MgHf₂C (R-3m, No. 166) was studied in PET-MAD-S 1.6 (machine-learned potential), where its ΔE_f equals -0.58 eV/atom.

Within mBEEF, Ti₃Ag₃Pt₂ (R-3m, No. 166) (superlattice period 1 + 1) (remark: doubtful: it includes the strain energy of another functional's geometry) is found to have a ΔE_f of -0.25 eV/atom.

Within PET-OMat-S (machine-learned potential), Ca₂GeSiN₄ (I-4, No. 82) is found to have a ΔE_f of -0.98 eV/atom.

Within revTPSS, CuCNSe (R3m) (remark: doubtful: it includes the strain energy of another functional's geometry) is found to have a ΔE_f of 0.34 eV/atom.